First-principles data

Q: What does GGA-PBE give for NaLiTaNbO6 (Cm)?
A: The Li2TaNbO6–Na2TaNbO6 mixing energy (Amm2 endmembers as reference) is 1.704 meV/atom.